When ZnIn<sub>2</sub>GeO<sub>6</sub> (space group #146) (uniaxial [0001] strain of -1.6%) is calculated with HSE06 hybrid DFT, the cell volume per atom is 11.1 Å^3/atom. We ran r2SCAN meta-GGA on Pb<sub>2</sub>VO<sub>4</sub> (space group #139) and found that its min. optical phonon freq. at Γ (imag. as negative) is -70.85 cm-1. When FeCl2F6 (space group R-3) (at 6 GPa) is calculated with r2SCAN+D3(BJ), the a-axis lattice constant is 6.799 Å, the lattice parameter c is 8.418 Å, the mass per unit volume is 3.559 g/cm^3, the nearest-neighbor distance averaged over all atoms is 1.781 Å, the min. Cl–1NN distance is 1.882 Å and the first-shell Cl bond distance (max.) is 1.882 Å. We ran GW (G0W0 from PBE) on C<sub>14</sub>H<sub>14</sub>N<sub>4</sub>O<sub>4</sub> (space group #2) (P = 1 GPa) and found that its computed band gap is 4.08 eV. When Ga<sub>6</sub>Se<sub>3</sub>S<sub>2</sub> (space group #166) is calculated with PET-OMat-S (machine-learned potential), the cell volume per atom is 20.9 Å^3/atom. When CoCuBi (space group #216) is calculated with DFT-LDA, the density of electronic states g(E) within roughly 0.2 eV on either side of the Fermi level is 0.949 states/eV per atom, the average Fermi velocity is 4.330 10⁵ m/s and the largest atomic spin magnetic moment is 0.000 Bohr magnetons. When SrHSeBr (space group #186) is calculated with revTPSS, the hole effective mass m<sub>h</sub>* harmonically averaged over directions is 1.325 m₀. When Ti<sub>6</sub>CuGa<sub>2</sub> (space group #189) is calculated with r2SCAN meta-GGA, the mass per unit volume is 5.613 g/cm^3, the nearest-neighbor distance averaged over all atoms is 2.625 Å, the a-axis lattice constant is 7.300 Å, the lattice parameter c is 3.142 Å and the d<sub>avg</sub> (Ti site to first-shell neighbours) is 2.864 Å. When KCN (potassium cyanide) (space group #9) (P = 2 GPa) is calculated with GGA-PBEsol, the relative volume variation is -10.02 %. When KMn<sub>2</sub>Cl<sub>7</sub> (space group #65) is calculated with GGA-PBEsol (remark: not the ground state), the Hill shear modulus is 3.54 GPa, the Young's modulus (Voigt–Reuss–Hill average) is 9.53 GPa, the largest atomic spin magnetic moment is 3.498 Bohr magnetons, the ν<sub>VRH</sub> is 0.344, the polycrystalline longitudinal sound velocity is 2.432 km/s and the transverse sound velocity v<sub>t</sub> of the polycrystalline aggregate is 1.185 km/s. We ran r2SCAN+rVV10 on Co2CuAl3 (space group P4/mmm) (+0.75% biaxial strain in the (100) plane) and found that its density of electronic states g(E) within roughly 0.2 eV on either side of the Fermi level is 0.372 states/eV per atom, its E<sub>strain</sub> is 1.202 meV/atom and its mean in-plane stress σ<sub>∥</sub> (positive = tensile) is 2.199 GPa. We ran GGA-PBEsol on Mg<sub>3</sub>BN<sub>3</sub> (magnesium boron nitride) (space group #123) and found that its Hill shear modulus is 51.75 GPa, its Young's modulus (Voigt–Reuss–Hill average) is 135.9 GPa, its elastic stiffness coefficient c<sub>11</sub> is 281.7 GPa, its elastic stiffness coefficient c<sub>12</sub> is 23.37 GPa and its elastic stiffness coefficient c<sub>13</sub> is 51.78 GPa. When Ag<sub>2</sub>HgGeSeTe<sub>3</sub> (space group #1) is calculated with GGA-PBEsol (remark: doubtful: a label or description may not fit the structure that was computed), the E<sub>rel</sub> (reference: Cm ordering, 50% unlike pairs) is 0.189 meV/atom. When Ti<sub>6</sub>AlGa<sub>2</sub>N<sub>3</sub> (space group #12) is calculated with PET-MAD-S 1.6 (machine-learned potential), the Hill shear modulus is 105.2 GPa, the Young's modulus (Voigt–Reuss–Hill average) is 253.1 GPa, the ν<sub>VRH</sub> is 0.202, the polycrystalline longitudinal sound velocity is 7.318 km/s, the transverse sound velocity v<sub>t</sub> of the polycrystalline aggregate is 4.470 km/s and the Debye temperature (elastic) is 624.6 K. We ran PET-OMat-S (machine-learned potential) on Fe<sub>2</sub>IrB<sub>3</sub> (space group #155) and found that its formation energy per atom is -0.19 eV per atom. We ran DFT-LDA on WIr5Pd2 (space group Fmmm) and found that its density of electronic states g(E) within roughly 0.2 eV on either side of the Fermi level is 0.874 states/eV per atom. When NiCu<sub>5</sub>Sn<sub>2</sub> (space group #25) is calculated with TPSS, the computed band gap is 0.00 eV. We ran r2SCAN meta-GGA on ZnMn<sub>2</sub>SnO<sub>6</sub> (space group #146) (magnetic moments reversed on every other (0001) plane) and found that its cell volume per atom is 10.7 Å^3/atom. We ran r2SCAN meta-GGA on Ta6Sn2As (space group P-62m) and found that its cell volume per atom is 18.3 Å^3/atom. When Ta<sub>2</sub>MoO<sub>6</sub> (space group #162) is calculated with HSE03, the cell volume per atom is 11.8 Å^3/atom. We ran SevenNet-l3i5 (machine-learned potential) on FeCN<sub>2</sub> (iron carbodiimide) (space group #63) (remark: doubtful) and found that its formation energy per atom is 0.14 eV per atom. We ran GGA-PBEsol on Hf<sub>2</sub>Ti<sub>2</sub>MoIr<sub>3</sub> (space group #119) (ε<sub>biax</sub> = +0.5% in the (001) plane) and found that its cell volume per atom is 16.0 Å^3/atom. We ran r2SCAN meta-GGA on PtAgF<sub>6</sub> (space group #148) (uniaxial [1-100] strain of +2%) and found that its density of electronic states g(E) within roughly 0.2 eV on either side of the Fermi level is 1.007 states/eV per atom, its E<sub>strain</sub> is 0.146 meV/atom and its axial stress under uniaxial loading (tensile positive) is 0.368 GPa. When VCoGe (space group P-43m) is calculated with GGA-PBEsol, the formation energy per atom is -0.17 eV per atom. We ran r2SCAN meta-GGA on TiMn<sub>4</sub>Mo<sub>5</sub> (space group #123) (remark: doubtful) and found that its compression modulus is 153 GPa. We ran MS-B86bl on Ba4Ga3Si (space group Pmm2) and found that its density of electronic states g(E) within roughly 0.2 eV on either side of the Fermi level is 0.988 states/eV per atom. We ran optB88-vdW on CuPdSn<sub>6</sub> (space group #148) (remark: doubtful: it includes the strain energy of another functional's geometry) and found that its formation energy per atom is -0.06 eV per atom. When AgTlMnTe2 (space group F222) is calculated with r2SCAN meta-GGA, the hole effective mass m<sub>h</sub>* harmonically averaged over directions is 0.450 m₀ and the largest atomic spin magnetic moment is 4.189 Bohr magnetons. When MoMnFeZn (space group #216) is calculated with WC, the density of electronic states g(E) within roughly 0.2 eV on either side of the Fermi level is 0.915 states/eV per atom, the average Fermi velocity is 1.819 10⁵ m/s, the spin polarization around the Fermi energy is -80.89 % and the largest atomic spin magnetic moment is 0.771 Bohr magnetons. We ran GGA-PBEsol on HfMnAu<sub>6</sub> (space group #12) (uniaxial [010] strain of +2.4%) and found that its cell volume per atom is 17.1 Å^3/atom. When TiNi6Sb (space group P4/mmm) is calculated with r2SCAN meta-GGA, the density of electronic states g(E) within roughly 0.2 eV on either side of the Fermi level is 0.507 states/eV per atom. We ran PET-OMAD-S (machine-learned potential) on Ag<sub>3</sub>Zn (space group #225) and found that its cell volume per atom is 16.0 Å^3/atom.